Simulation summary

HSE12 run on HgCu2GeS2Se2(110) in Fmm2, slab thickness = 14.0 Å finished: theoretical E_g (direct) = 0.886 eV
rSCAN run on AlCsSe2 in C2/c finished: theoretical E_g (direct) = 3.309 eV
HSE12 run on CdMg5S6(010) in C2/m, slab thickness = 11.1 Å finished: theoretical E_g (direct) = 2.787 eV
HISS run on InSbTe3 in Pnma, sheet, 2 layers finished: theoretical E_g (direct) = 1.530 eV, harmonic average of the effective mass of holes over crystal directions = 0.365 m_0
HSE06 hybrid DFT run on SnPbS2 in P21/c, two-dimensional (2D) nanosheet, 2-layer finished: theoretical E_g (direct) = 1.978 eV
HSE06 hybrid DFT run on SrI2 in Pbca finished: theoretical E_g (direct) = 4.882 eV
r2SCAN meta-GGA run on Hf3N4(11-20) in R-3m, slab thickness = 6.8 Å finished: theoretical E_g (direct) = 1.678 eV; vs expt.: bulk Hf3N4 (cubic Th3P4 type, I-43d): band gap = 1.8 eV (nearly direct; spectroscopy combined with theory, soft X-ray spectroscopy)
BEEF-vdW run on BiSnCuTe3(110) in P21/m, slab thickness = 7.7 Å finished: theoretical E_g (direct) = 0.738 eV
r2SCAN meta-GGA run on B4PAsSb2 in R3m finished: theoretical E_g (direct) = 1.411 eV
HSE06 hybrid DFT run on CdHg4SeTe4 in Imm2, (010) surface, 9.1 Å film finished: theoretical E_g (direct) = 1.327 eV
sX-LDA run on Mg2Cd2S3Se in Cm finished: theoretical E_g (direct) = 2.341 eV
HSE06 hybrid DFT run on SnPO3F in P21/c finished: theoretical E_g (direct) = 4.452 eV
r2SCAN+D4 run on In2AgSbTe2(010) in Cmc21, slab thickness = 11.8 Å finished: theoretical E_g (direct) = 0.974 eV
HSEsol run on Rh2O3(II)-type Ga2O3(010), slab thickness = 5.0 Å finished: theoretical E_g (direct) = 2.865 eV; vs expt.: bulk Ga2O3 (β, C2/m): smallest direct gap = 4.9 eV (ARPES)
HISS run on ordered Rb0.5K1.5NaAs(11-20) in P3m1, slab thickness = 8.0 Å finished: theoretical E_g (direct) = 0.394 eV
r2SCAN meta-GGA run on GaIn2Sb3(010) in Imm2, slab thickness = 13.5 Å finished: theoretical E_g (direct) = 0.613 eV
HSE12 run on In6Ga2TeSe7 in Cm, sheet, 2 layers finished: theoretical E_g (direct) = 2.126 eV
HISS run on ordered Cd0.2Zn0.8S0.4Te0.6 in Cm finished: theoretical E_g (direct) = 2.220 eV
HSE06 hybrid DFT run on ScSeS in C2/m finished: theoretical E_g (direct) = 1.816 eV
HSE12s+SOC run on HgCa2Br6 in C2/m, two-dimensional (2D) nanosheet, 2-layer finished: theoretical E_g (direct) = 3.323 eV, harmonic average of the effective mass of holes over crystal directions = 1.130 m_0
HSE06 hybrid DFT run on HfCu2Tl2Se4(010) in C2/m, slab thickness = 3.8 Å finished: theoretical E_g (direct) = 2.084 eV
HISS run on Sc2BiSbO8 in Cmmm finished: theoretical E_g (direct) = 3.188 eV
r2SCAN+rVV10 run on CdNaAs in Pnma (remark: doubtful: the gap is so narrow that the bands may be crossed or inverted) finished: theoretical E_g (direct) = 0.060 eV
MS-PBEl run on Al2GeTe(110) in I-42d, slab thickness = 10.5 Å finished: theoretical E_g (direct) = 0.974 eV
r2SCAN+D4 run on Rb2CdZn2S4 in C2/m finished: theoretical E_g (direct) = 2.514 eV
r2SCAN meta-GGA run on Ba2TiSe4, (100) film, about 7 Å thick (on the ordered crystal's own axes) (remark: doubtful: the gap is so narrow that the bands may be crossed or inverted) finished: theoretical E_g (direct) = 0.412 eV
N12 run on Hf3Ca2O8(110) in C2/m, slab thickness = 16.4 Å finished: theoretical E_g (direct) = 3.937 eV
HSE06 hybrid DFT run on NaGaO2 in Pna21 finished: theoretical E_g (direct) = 4.648 eV
HSE06 hybrid DFT run on InSbO3(11-20) in R3m, slab thickness = 5.9 Å (remark: doubtful: the cells may differ in a second way, such as a distortion that only some of them made, so their differences needn't come from the stated change) finished: theoretical E_g (direct) = 4.298 eV
HSE06 hybrid DFT run on NiCaO3 in R-3c finished: theoretical E_g (direct) = 0.585 eV
GGA-PBEsol run on HfNH in F-43m finished: theoretical E_g (direct) = 2.140 eV
HSE06+D3 run on TeSe2 in R-3m, two-dimensional (2D) nanosheet, 1 monolayer finished: theoretical E_g (direct) = 1.525 eV